First-principles data

PBEsol gives ZrWN2(11-20) surface [P-6m2, #187] (slab thickness = 7.3 Å) a surface energy of 1.15 J/m^2.